{"formula": "charge-compensated B-doped tetragonal HfO₂ (P42/nmc) with B on 6.25% of cation sites and vacancies on 1.56% of O sites", "case": "unstressed, disorder represented by a single Hf₃₀B₂O₆₃ quasirandom cell", "xc": "r2SCAN+rVV10", "remark": "the tetragonal cell is distorted, and is tetragonal only on average", "Bader charge of B (average) [e]": 2.43, "Bader charge of Hf (average) [e]": 2.73, "Bader charge of O (average) [e]": -1.38}
{"formula": "B-substituted wurtzite AlN (25% of all cation sites) with neighboring c-plane cation layers filled one by one", "case": "relaxed lattice, Al₃₆B₁₂N₄₈ simulation cell", "xc": "r2SCAN+rVV10", "Bader charge of B (average) [e]": 2.28, "Bader charge of Al (average) [e]": 2.50, "Bader charge of N (average) [e]": -2.45}
{"formula": "charge-compensated B-doped tetragonal HfO₂ (P42/nmc) with B on 12.5% of cation sites and vacancies on 3.12% of O sites", "case": "unstressed, disorder represented by a single Hf₂₈B₄O₆₂ quasirandom cell", "xc": "r2SCAN+rVV10", "remark": "the tetragonal cell is distorted, and is tetragonal only on average", "Bader charge of B (average) [e]": 2.42, "Bader charge of Hf (average) [e]": 2.72, "Bader charge of O (average) [e]": -1.39}